DFT results

We ran PBEsol on HSE06 geometries on Mg_In in bixbyite diindium trioxide (space group Ia3̄) (charge 0, spin 1/2, on the In site with 6 O at a mean 2.19 Å, about C2 symmetry, nucleus: In with 6 O at 2.17 to 2.23 Å, 4.74 Å from the atom with the most spin, mean of 2 alike) (remark: a lower, rearranged state exists; the isotropic part lacks core polarization) and found that its indium-115 isotropic HFC constant is -10.1 MHz and its ¹¹⁵In dipolar hyperfine coupling T (A∥ = A_iso + 2T) is 0.45 MHz.